DFT results

Hf2CuGe (space group P2_1/m) | DFT (PBEsol) | bulk modulus 148 GPa